optB88-vdW//rev-vdW-DF2 run on dissociation of adsorbed NHN into adsorbed NH and N on Ru(10-11) (remark: not checked against measurements) finished: reaction energy (each species adsorbed separately) = -1.64 eV
optB88-vdW//rev-vdW-DF2 run on formation of cyclo[CH₂CH₂CH₂CHCH]* and H* from cyclo[CH₂CH₂CH₂CH₂CH]* on the Mo(111) facet (remark: not checked against measurements) finished: reaction energy (each species adsorbed separately) = -0.53 eV